Simulation summary

- Ge2SbScSe5, sheet: HSE03 (remark: doubtful) E_vac − E_VBM 5.03 eV
- ordered In0.5Ga0.5S, freestanding sheet, bilayer, 0° twist, S at the hollow site: HSE06@PBE (remark: doubtful) E_vac − E_VBM 6.16 eV
- MoSe2, sheet, two layers, turned 180°, Se over Mo: PBE+D2 E_vac − E_VBM 5.06 eV
- MoS2 (molybdenum(IV) sulfide), freestanding sheet, bilayer, 0° twist, S atop S: PBE+D3(BJ) E_vac − E_VBM 5.70 eV
- AsSbSe2Te, freestanding sheet, double layer, interlayer rotation 180°, Se–Se eclipsed across the interface: vdW-DF-cx (remark: doubtful) E_vac − E_VBM 5.43 eV
- InTe (indium(II) telluride), freestanding sheet, parallel bilayer, Te-on-In stacking: PBE+D3(BJ) E_vac − E_VBM 5.04 eV
- PtSe2 (platinum(IV) selenide), freestanding sheet: PBE+D3(BJ) E_vac − E_VBM 5.64 eV
- SnSSe, sheet, two layers, parallel, Se over Se: PBE+D3(BJ) (remark: doubtful) E_vac − E_VBM 6.36 eV